With DFT-r2SCAN, we obtain for NaLaThRuAsO2Te [P4/nmm] a mass per unit volume of 7.51 g cm⁻³, an energy above the convex hull of competing phases of 92 meV per atom, a cohesive energy of 5.74 eV atom⁻¹ and an electronic density of states at the Fermi level N(E_F) of 0.24 per eV per atom.

Calculations on Ti2V2O9 [C2/c] with r²SCAN+U yield a mass per unit volume of 4.21 g cm⁻³ and an energy above the convex hull of competing phases of 43 meV per atom.